Crystal; Symmetry; System; Method; Remark; Result
monoclinic MoTaSe4; Cm; sheet, 1-layer slab; r2SCAN+rVV10; -; average DOS within approximately ±0.2 eV of the Fermi level 0.513 states/eV per atom
Li7Sn2; Cmmm; (110) surface, 11.9 Å film; PBE; doubtful; average DOS within approximately ±0.2 eV of the Fermi level 0.349 states/eV per atom
AuSn2; Pbca; (100) surface, 10.4 Å film; PBE; -; average DOS within approximately ±0.2 eV of the Fermi level 0.429 states/eV per atom
CdI2-type ferrous bromide; -; sheet, 2L; rev-vdW-DF2; -; "average DOS within approximately ±0.2 eV of the Fermi level 0.953 states/eV per atom; spin polarization near E_F -100 %; maximum local spin moment 3.452 μB"